Calculated properties

At the PET-OMat-S (machine-learned potential) level, Y2Zr2Rh3 (space group R-3m) (+0.5% biaxial strain in the (0001) plane) shows an energy relative to the unstrained cell of 0.480 meV/atom and a mean in-plane stress, positive in tension of 0.719 GPa.
According to r2SCAN+rVV10, C5FeO5 (space group C2/c) (+2.4% biaxial strain in the (100) plane, other dimensions held) has an energy relative to the unstrained cell of 1.248 meV/atom and a mean in-plane stress, positive in tension of 0.487 GPa.
At the r2SCAN meta-GGA level, rhombohedral Ag₇Zr₆F₃₁ (space group R-3) (-1% strain applied along the [11-20] axis) shows an energy relative to the unstrained cell of 0.344 meV/atom and a uniaxial stress, positive in tension of -0.876 GPa.
At the r2SCAN meta-GGA level, monoclinic In₈AlGaAs₁₀ (space group Cm) (-2% strain applied along the [010] axis) shows an energy relative to the unstrained cell of 3.060 meV/atom and a uniaxial stress, positive in tension of -1.795 GPa.
At the PET-MAD-S 1.6 (machine-learned potential) level, triclinic Zn₃CdGa₂N₂O₄ (space group P1) (-1.5% strain applied along the [100] axis) shows an energy relative to the unstrained cell of 1.722 meV/atom and a uniaxial stress, positive in tension of -2.929 GPa.
According to MACE-MPA-0+D3(BJ) (machine-learned potential), wurtz-stannite MgCu₂SiS₄ (+1.5% isotropic strain within the (100) plane) has an energy relative to the unstrained cell of 2.781 meV/atom and a mean in-plane stress, positive in tension of 1.608 GPa.
At the PET-OMat-S (machine-learned potential) level, FeCo8 (space group I4/mmm) (+0.8% uniaxial strain along [100]) shows an energy relative to the unstrained cell of 0.482 meV/atom and a uniaxial stress, positive in tension of 1.731 GPa.
At the MACE-MPA-0 (machine-learned potential) level, monoclinic Ag₅BiO₅ (space group C2/m) (-0.8% isotropic strain within the (001) plane) shows an energy relative to the unstrained cell of 0.630 meV/atom and a mean in-plane stress, positive in tension of -0.787 GPa.